Simulation summary

Calculations on chalcopyrite ZnSiAs2 (temperature: 900) with Boltzmann equation in r²SCAN+rVV10 yield a mean κ_lat at T = 900 K obtained by solving the phonon Boltzmann equation with r2SCAN force constants of 6.29 W m-1 K-1, a worst-direction phonon thermal conductivity kph at 900 K (Boltzmann transport, r2SCAN) of 5.91 W m-1 K-1, an anisotropy factor κ_lat(max)/κ_lat(min) at T = 900 K from the BTE with the r2SCAN meta-GGA of 1.10 and a r2SCAN BTE mode-averaged phonon linewidth normalized by frequency at 900 K of 2.04 %.